First-principles data

crystal & space group & case & method & remark & result \\
\hline
sulvanite-type Cu3TaS4 & P-43m & Cl on S's site & r2SCAN with HSE06 band edges & - & no. of unpaired e⁻ (charge +1) 0.00; no. of unpaired e⁻ (charge 0) 1; no. of unpaired e⁻ (charge -1) 0.00 \\
Mg$_3$CdTe$_4$ & No. 215 & Cd vacancy (V$_{\mathrm{Cd}}$) & r2SCAN+rVV10 with HSE06 band edges & - & no. of unpaired e⁻ (charge -1) 1; no. of unpaired e⁻ (charge -2) 0.00 \\
BiIn2GaS6 & P21/m & Sn on In's site, site 2e at 0.45 0.25 0.36 & r2SCAN+rVV10 with HSE06 band edges & - & no. of unpaired e⁻ (charge +1) 0.00; no. of unpaired e⁻ (charge 0) 1; no. of unpaired e⁻ (charge -1) 0.00 \\
pseudocubic Si$_3$P$_4$ & No. 215 & P vacancy (V$_{\mathrm{P}}$) & r2SCAN with HSE06 band edges & - & no. of unpaired e⁻ (charge +1) 0.00; no. of unpaired e⁻ (charge 0) 1; no. of unpaired e⁻ (charge -1) 0.00 \\
AgCuAl$_2$Te$_4$ & No. 121 & Cu antisite on the Al site (Cu$_{\mathrm{Al}}$) & r2SCAN+rVV10 with HSE06 band edges & further charges may be stable & no. of unpaired e⁻ (charge -1) 1; no. of unpaired e⁻ (charge -2) 0.00 \\
BiB$_2$O$_4$F & No. 145 & F self-interstitial (F$_{\mathrm{i}}$) & r2SCAN with HSE06 band edges & - & no. of unpaired e⁻ (charge +1) 0.00; no. of unpaired e⁻ (charge 0) 1; no. of unpaired e⁻ (charge -1) 0.00 \\
Bi2O2(SO4) & C2/c & N on O's site, site 8f at 0.09 0.36 0.78 & r2SCAN with HSE06 band edges & further charges may be stable & no. of unpaired e⁻ (charge 0) 1; no. of unpaired e⁻ (charge -1) 0.00 \\
MgCdSe$_2$ & No. 160 & Mg vacancy (V$_{\mathrm{Mg}}$) & r2SCAN+rVV10 with HSE06 band edges & - & no. of unpaired e⁻ (charge +2) 0.00; no. of unpaired e⁻ (charge -1) 1; no. of unpaired e⁻ (charge -2) 0.00 \\
ScVO$_2$(SeO$_3$)$_2$ & No. 14 & Cr dopant on a Sc site (Cr$_{\mathrm{Sc}}$) & r2SCAN with HSE06 band edges & - & no. of unpaired e⁻ (charge +2) 1; no. of unpaired e⁻ (charge +1) 2; no. of unpaired e⁻ (charge 0) 3 \\
CaGa2Se4 & I422 & N on Se's site & r2SCAN+rVV10 with HSE06 band edges & - & no. of unpaired e⁻ (charge +1) 0.00; no. of unpaired e⁻ (charge 0) 1; no. of unpaired e⁻ (charge -1) 0.00 \\
Mg$_2$AsN$_3$ & No. 36 & N self-interstitial (N$_{\mathrm{i}}$) & r2SCAN with HSE06 band edges & further charges may be stable & no. of unpaired e⁻ (charge +3) 0.00; no. of unpaired e⁻ (charge +2) 1; no. of unpaired e⁻ (charge +1) 0.00; no. of unpaired e⁻ (charge 0) 1; no. of unpaired e⁻ (charge -1) 0.00 \\
BaTa2O6 & P-31m & N on O's site & r2SCAN with HSE06 band edges & further charges may be stable & no. of unpaired e⁻ (charge +3) 0.00; no. of unpaired e⁻ (charge +2) 1; no. of unpaired e⁻ (charge +1) 0.00; no. of unpaired e⁻ (charge -1) 0.00 \\
Sr$_2$TiO$_3$F$_2$ & No. 129 & O antisite on the F site (O$_{\mathrm{F}}$), Wyckoff 2c, x = 0.25, y = 0.25, z = 0.56 & r2SCAN with HSE06 band edges & further charges may be stable & no. of unpaired e⁻ (charge 0) 1; no. of unpaired e⁻ (charge -1) 0.00 \\
Ba$_2$LaTaO$_6$ & No. 14 & Zr dopant on a La site (Zr$_{\mathrm{La}}$) & r2SCAN with HSE06 band edges & further charges may be stable & no. of unpaired e⁻ (charge +1) 0.00; no. of unpaired e⁻ (charge 0) 1 \\
InGa$_2$N$_3$ & No. 36 & N antisite on the Ga site (N$_{\mathrm{Ga}}$) & r2SCAN with HSE06 band edges & - & no. of unpaired e⁻ (charge +2) 0.00; no. of unpaired e⁻ (charge +1) 1; no. of unpaired e⁻ (charge 0) 0.00 \\
Al$_2$TeSe$_2$ & No. 109 & Al vacancy (V$_{\mathrm{Al}}$) & r2SCAN+rVV10 with HSE06 band edges & - & no. of unpaired e⁻ (charge +1) 0.00; no. of unpaired e⁻ (charge 0) 1; no. of unpaired e⁻ (charge -1) 0.00; no. of unpaired e⁻ (charge -3) 0.00 \\